DFT results

According to HSE06 on r2SCAN geometries, an O atom (bonded to 1 In and 2 Ga; 2.83 Å from the defect) at interstitial H (charge -1; as H on metal; nearest metals Ga at 1.5 Å, Ga at 2.6 Å, Ga at 2.7 Å, In at 2.8 Å and Ga at 3.1 Å) in a-InGaO (In:Ga = 1:5) (remark: such values missed their lab check; a learned potential made the glass; usually not the lowest form at this charge; includes a lasting rearrangement of the glass) has an oxygen-17 quadrupolar coupling C_Q of 3.28 MHz.
According to r2SCAN, an O atom (bonded to 3 In and 1 Ga; 3.93 Å from the defect) at an O vacancy (charge 0; the missing O was bonded to 3 In; nearest metals In at 1.7 Å, In at 2.0 Å, In at 2.2 Å, In at 3.2 Å and In at 3.3 Å) in a-InGaO (In:Ga = 2:1) (remark: such values missed their lab check; a learned potential made the glass) has an oxygen-17 quadrupolar coupling C_Q of -3.19 MHz and a quadrupolar asymmetry of 0.65.